DFT results

DFT (PBEsol) gives Ba2InAsP (space group No. 11) (at 0.5 GPa) a volume of 31.0 Å³ per atom.

DFT (PBEsol) predicts that Co3Au3Sn2 (space group No. 6) has a lattice constant a of 5.331 Å, a lattice constant b of 4.256 Å, a lattice constant c of 5.490 Å, a density of 13.40 g/cm³, a mean distance to the nearest neighbour of 2.608 Å and a β of the conventional cell of 91.37 °.